## ordered Sc$_3$Al$_{0.5}$Ga$_{0.5}$O (Fmmm, no. 69)
DFT (r2SCAN) results
average distance from Al to its 16 nearest neighbors: 3.262 Å